Simulation summary

| crystal | system | functional | remark | result |
|---|---|---|---|---|
| 3-atom nickel cluster supported on monolayer HfS₂ in the 1T phase | most favorable adsorption geometry found, cluster unreacted with the surface | rev-vdW-DF2 | the same calculation in r2SCAN+rVV10 missed its lab check | binding energy per atom against isolated adatoms (positive if bound) -0.31 eV; energy to detach one atom as an isolated adatom -0.14 eV; energy per atom relative to the bulk metal 0.75 eV |
| Au cluster with 4 atoms on Mo(110) | most favorable adsorption geometry found, cluster unreacted with the surface | r²SCAN+rVV10 | this method missed its lab check; a larger cell may hold a lower, longer shape | binding energy per atom against isolated adatoms (positive if bound) 0.08 eV; energy to detach one atom as an isolated adatom 0.13 eV; energy per atom relative to the bulk metal -0.40 eV; binding energy per atom against free atoms (positive if bound) 4.22 eV; energy to split into adsorbed clusters of 2 and 2 atoms 0.17 eV |
| a 6-atom Co cluster on Rh(111) | lowest form found, unreacted with the surface | RPBE | the same calculation in r2SCAN+rVV10 missed its lab check | binding energy per atom against isolated adatoms (positive if bound) 0.57 eV; energy to detach one atom as an isolated adatom 0.84 eV; energy per atom relative to the bulk metal 0.59 eV; binding energy per atom against free atoms (positive if bound) 3.76 eV; energy to split into adsorbed clusters of 4 and 2 atoms 1.34 eV; energy to split into adsorbed clusters of 3 and 3 atoms 0.99 eV |
| Rh cluster with 5 atoms on Ta(110) | most favorable adsorption geometry found, cluster unreacted with the surface | RPBE | the same calculation in r2SCAN+rVV10 missed its lab check | binding energy per atom against isolated adatoms (positive if bound) -0.09 eV; energy to detach one atom as an isolated adatom -0.10 eV; energy per atom relative to the bulk metal -1.08 eV; binding energy per atom against free atoms (positive if bound) 6.07 eV; energy to split into adsorbed clusters of 3 and 2 atoms 0.03 eV |
| Au_3 supported on CH₃-passivated Si(111), every top-layer Si atom capped by a single CH₃ | most favorable adsorption geometry found, cluster unreacted with the surface | rev-vdW-DF2 | the same calculation in r2SCAN+rVV10 missed its lab check; may include a change of the surface itself | binding energy per atom against isolated adatoms (positive if bound) 1.12 eV; energy to detach one atom as an isolated adatom 1.21 eV; energy per atom relative to the bulk metal 1.82 eV; binding energy per atom against free atoms (positive if bound) 1.55 eV |
| 4-atom aluminum cluster supported on monolayer PtSe₂ in the 1T phase | most favorable adsorption geometry found, cluster unreacted with the surface | rev-vdW-DF2 | the same calculation in r2SCAN+rVV10 missed its lab check; rests on an intact structure that is metastable against reacting with the surface | binding energy per atom against isolated adatoms (positive if bound) 0.30 eV; energy to detach one atom as an isolated adatom 0.66 eV; energy per atom relative to the bulk metal 1.01 eV; binding energy per atom against free atoms (positive if bound) 2.34 eV; energy to split into adsorbed clusters of 2 and 2 atoms 1.06 eV |
| Mo cluster with 4 atoms on Ir(111) | most favorable adsorption geometry found, cluster unreacted with the surface | r²SCAN+rVV10 | this method missed its lab check; rests on an intact structure that is metastable against reacting with the surface | binding energy per atom against isolated adatoms (positive if bound) 0.28 eV; energy to detach one atom as an isolated adatom 0.16 eV; energy per atom relative to the bulk metal 0.88 eV; binding energy per atom against free atoms (positive if bound) 5.11 eV; energy to split into adsorbed clusters of 2 and 2 atoms 1.37 eV |
| a 2-atom Rh cluster on Ru(0001), with a quarter layer of O in hcp hollows (2×2) | lowest form found, unreacted with the surface | GGA-PBEsol | the same calculation in r2SCAN+rVV10 missed its lab check | binding energy per atom against isolated adatoms (positive if bound) 0.34 eV; energy to detach one atom as an isolated adatom 0.68 eV; energy per atom relative to the bulk metal 1.47 eV; binding energy per atom against free atoms (positive if bound) 5.21 eV |
| a 5-atom Rh cluster on hydroxylated α-Al2O3(0001), with 15.3 bridging OH per nm² | lowest form found, unreacted with the surface | r²SCAN+rVV10 | this method missed its lab check | binding energy per atom against isolated adatoms (positive if bound) 2.01 eV; energy to detach one atom as an isolated adatom 2.89 eV; energy per atom relative to the bulk metal 2.67 eV; binding energy per atom against free atoms (positive if bound) 3.12 eV; energy to split into adsorbed clusters of 3 and 2 atoms 3.90 eV |
| a 5-atom Bi cluster on monolayer MoS2 | lowest form found, unreacted with the surface | rev-vdW-DF2 | the same calculation in r2SCAN+rVV10 missed its lab check | binding energy per atom against isolated adatoms (positive if bound) 1.88 eV; energy to detach one atom as an isolated adatom 1.37 eV; binding energy per atom against free atoms (positive if bound) 2.30 eV; energy to split into adsorbed clusters of 3 and 2 atoms 2.05 eV |
| adsorbed platinum cluster of 6 atoms on clean GaN(101̄0) | most favorable adsorption geometry found, cluster unreacted with the surface | r²SCAN+rVV10 | this method missed its lab check; a larger cell may hold a lower, longer shape | binding energy per atom against isolated adatoms (positive if bound) 0.93 eV; energy to detach one atom as an isolated adatom 1.31 eV; energy per atom relative to the bulk metal 1.10 eV; binding energy per atom against free atoms (positive if bound) 5.01 eV; energy to split into adsorbed clusters of 4 and 2 atoms 2.11 eV; energy to split into adsorbed clusters of 3 and 3 atoms 2.33 eV |
| adsorbed Mo 3-mer on clean rutile-type TiO₂(110) | most favorable adsorption geometry found, cluster unreacted with the surface | r²SCAN+rVV10 | this method missed its lab check; depends on the slab's thickness | binding energy per atom against isolated adatoms (positive if bound) 0.99 eV; energy to detach one atom as an isolated adatom 1.48 eV; energy per atom relative to the bulk metal 2.57 eV; binding energy per atom against free atoms (positive if bound) 3.42 eV |
| Cu_5 on low-temperature (α) cristobalite SiO₂(101), 4.9 Cl·nm⁻² | most favorable adsorption geometry found, cluster unreacted with the surface | r²SCAN+rVV10 | this method missed its lab check | binding energy per atom against isolated adatoms (positive if bound) 1.85 eV; energy per atom relative to the bulk metal 1.99 eV; binding energy per atom against free atoms (positive if bound) 2.15 eV; energy to split into adsorbed clusters of 3 and 2 atoms 2.14 eV |
| Sn cluster with 2 atoms on Co(0001) | most favorable adsorption geometry found, cluster unreacted with the surface | r²SCAN+rVV10 | this method missed its lab check | binding energy per atom against isolated adatoms (positive if bound) 0.03 eV; energy to detach one atom as an isolated adatom 0.06 eV; binding energy per atom against free atoms (positive if bound) 4.26 eV |
| Ru cluster with 6 atoms on Cu(100) | most favorable adsorption geometry found, cluster unreacted with the surface | r²SCAN+rVV10 | this method missed its lab check | binding energy per atom against isolated adatoms (positive if bound) 1.32 eV; energy to detach one atom as an isolated adatom 2.03 eV; energy per atom relative to the bulk metal 1.50 eV; binding energy per atom against free atoms (positive if bound) 5.17 eV; energy to split into adsorbed clusters of 4 and 2 atoms 1.63 eV; energy to split into adsorbed clusters of 3 and 3 atoms 2.89 eV |
| 6-atom Mo cluster on β-Si₃N₄(101̄0) with 4.5 NH₂ and 4.5 NH per nm² | most favorable adsorption geometry found, cluster unreacted with the surface | rev-vdW-DF2 | the same calculation in r2SCAN+rVV10 missed its lab check; may include a change of the surface itself; a lower flat form between the capping groups may have been missed; rests on an intact structure that is metastable against reacting with the surface; a cluster changed between flat and heaped in this method | binding energy per atom against isolated adatoms (positive if bound) 3.57 eV; energy to detach one atom as an isolated adatom 4.94 eV; energy to split into adsorbed clusters of 4 and 2 atoms 4.46 eV; energy to split into adsorbed clusters of 3 and 3 atoms 5.80 eV |
| Au cluster with 3 atoms on Ti(0001) | most favorable adsorption geometry found, cluster unreacted with the surface | r²SCAN+rVV10 | this method missed its lab check; the slab's magnetism may be an artefact | binding energy per atom against isolated adatoms (positive if bound) 0.09 eV; energy to detach one atom as an isolated adatom 0.15 eV; energy per atom relative to the bulk metal -0.70 eV; binding energy per atom against free atoms (positive if bound) 4.52 eV |
| Mo_3 adsorbed on Si₀.₅Ge₀.₅(100)-(2×1) with two H atoms per surface dimer, one at each end | lowest-energy isomer located, incl. any surface reaction | r²SCAN+rVV10 | this method missed its lab check; an atom lies within the surface; includes the cost of raising sunken adatoms to the surface; it reacts with the surface, and a lower structure may well be missing | binding energy per atom against isolated adatoms (positive if bound) 1.51 eV |
| adsorbed palladium cluster of 2 atoms on clean TiN(100) | most favorable adsorption geometry found, cluster unreacted with the surface | GGA-PBEsol | the same calculation in r2SCAN+rVV10 missed its lab check | binding energy per atom against isolated adatoms (positive if bound) 0.36 eV; energy to detach one atom as an isolated adatom 0.71 eV; energy per atom relative to the bulk metal 1.27 eV; binding energy per atom against free atoms (positive if bound) 3.17 eV |
| Al_5 cluster on monolayer WS₂ | most favorable adsorption geometry found, cluster unreacted with the surface | r²SCAN+rVV10 | this method missed its lab check; a larger cell may hold a lower, longer shape | binding energy per atom against isolated adatoms (positive if bound) 1.03 eV; energy to detach one atom as an isolated adatom 1.33 eV; energy per atom relative to the bulk metal 1.61 eV; binding energy per atom against free atoms (positive if bound) 2.13 eV; energy to split into adsorbed clusters of 3 and 2 atoms 2.38 eV |
| Al_5 on one layer of hexagonal BN (h-BN) | most favorable adsorption geometry found, cluster unreacted with the surface | rev-vdW-DF2 | the same calculation in r2SCAN+rVV10 missed its lab check | binding energy per atom against isolated adatoms (positive if bound) 1.50 eV; energy to detach one atom as an isolated adatom 2.35 eV; energy per atom relative to the bulk metal 1.52 eV; binding energy per atom against free atoms (positive if bound) 1.82 eV; energy to split into adsorbed clusters of 3 and 2 atoms 2.85 eV |
| Al_5 cluster on H-terminated 4H-SiC(0001) (one H per top-layer Si atom) | most favorable adsorption geometry found, cluster unreacted with the surface | rev-vdW-DF2 | the same calculation in r2SCAN+rVV10 missed its lab check; a larger cell may hold a lower, longer shape; rests on an intact structure that is metastable against reacting with the surface | binding energy per atom against isolated adatoms (positive if bound) 1.42 eV; energy to detach one atom as an isolated adatom 1.97 eV; energy per atom relative to the bulk metal 1.53 eV; binding energy per atom against free atoms (positive if bound) 1.82 eV; energy to split into adsorbed clusters of 3 and 2 atoms 2.89 eV |
| Pd_3 on clean Ta-terminated θ-TaN(0001) | most favorable adsorption geometry found, cluster unreacted with the surface | r²SCAN+rVV10 | this method missed its lab check; the program warned about an electronic state; the slab's magnetism may be an artefact | binding energy per atom against isolated adatoms (positive if bound) 0.04 eV; energy to detach one atom as an isolated adatom 0.14 eV; binding energy per atom against free atoms (positive if bound) 5.43 eV |
| 4-atom Ag cluster on bare W-terminated WC(0001) | most favorable adsorption geometry found, cluster unreacted with the surface | r²SCAN+rVV10 | this method missed its lab check; a larger cell may hold a lower, longer shape | binding energy per atom against isolated adatoms (positive if bound) 0.02 eV; energy to detach one atom as an isolated adatom 0.12 eV; energy per atom relative to the bulk metal 0.04 eV; binding energy per atom against free atoms (positive if bound) 3.13 eV; energy to split into adsorbed clusters of 2 and 2 atoms 0.34 eV |
| a 6-atom Mo cluster on monolayer 1T-SnS2 | lowest form found, unreacted with the surface | GGA-PBEsol | the same calculation in r2SCAN+rVV10 missed its lab check; rests on an intact structure that is metastable against reacting with the surface; the program warned about an electronic state | binding energy per atom against isolated adatoms (positive if bound) 0.34 eV; energy per atom relative to the bulk metal 1.77 eV; binding energy per atom against free atoms (positive if bound) 5.35 eV; energy to split into adsorbed clusters of 3 and 3 atoms 3.23 eV |
| adsorbed copper cluster of 4 atoms on clean TiC(100) | most favorable adsorption geometry found, cluster unreacted with the surface | RPBE | the same calculation in r2SCAN+rVV10 missed its lab check | binding energy per atom against isolated adatoms (positive if bound) 0.61 eV; energy to detach one atom as an isolated adatom 0.87 eV; energy per atom relative to the bulk metal 0.63 eV; binding energy per atom against free atoms (positive if bound) 2.41 eV; energy to split into adsorbed clusters of 2 and 2 atoms 1.22 eV |
| Mo cluster with 5 atoms on Pt(111) | most favorable adsorption geometry found, cluster unreacted with the surface | RPBE | the same calculation in r2SCAN+rVV10 missed its lab check; rests on an intact structure that is metastable against reacting with the surface | binding energy per atom against isolated adatoms (positive if bound) 0.38 eV; energy to detach one atom as an isolated adatom 0.26 eV; energy per atom relative to the bulk metal 0.96 eV; binding energy per atom against free atoms (positive if bound) 4.69 eV; energy to split into adsorbed clusters of 3 and 2 atoms 0.56 eV |
| a 4-atom Ag cluster on bare ZrN(100) | lowest form found, unreacted with the surface | GGA-PBEsol | the same calculation in r2SCAN+rVV10 missed its lab check; a larger cell may hold a lower, longer shape | binding energy per atom against isolated adatoms (positive if bound) 0.37 eV; energy to detach one atom as an isolated adatom 0.88 eV; energy per atom relative to the bulk metal 0.77 eV; binding energy per atom against free atoms (positive if bound) 2.32 eV; energy to split into adsorbed clusters of 2 and 2 atoms 1.14 eV |
| Al_2 on clean tetragonal W₂N(001) (β-Mo₂N structure) | most favorable adsorption geometry found, cluster unreacted with the surface | r²SCAN+rVV10 | this method missed its lab check; the slab's magnetism may be an artefact; the surface is metastable, as it has a lower form | binding energy per atom against isolated adatoms (positive if bound) -0.06 eV; energy to detach one atom as an isolated adatom -0.13 eV; energy per atom relative to the bulk metal -0.70 eV; binding energy per atom against free atoms (positive if bound) 4.44 eV |
| Ir_3 cluster on monolayer WSe₂ | most favorable adsorption geometry found, cluster unreacted with the surface | GGA-PBEsol | the same calculation in r2SCAN+rVV10 missed its lab check | binding energy per atom against isolated adatoms (positive if bound) 1.10 eV; energy per atom relative to the bulk metal 3.82 eV; binding energy per atom against free atoms (positive if bound) 4.55 eV |
| Rh_4 cluster on monolayer MoSe₂ | most favorable adsorption geometry found, cluster unreacted with the surface | GGA-PBEsol | the same calculation in r2SCAN+rVV10 missed its lab check | binding energy per atom against isolated adatoms (positive if bound) 0.72 eV; energy per atom relative to the bulk metal 2.42 eV; binding energy per atom against free atoms (positive if bound) 4.26 eV |
| a 3-atom Sb cluster on bare AlN(10-10) | lowest form found, unreacted with the surface | GGA-PBEsol | the same calculation in r2SCAN+rVV10 missed its lab check | binding energy per atom against isolated adatoms (positive if bound) 0.82 eV; energy to detach one atom as an isolated adatom 0.77 eV; binding energy per atom against free atoms (positive if bound) 3.25 eV |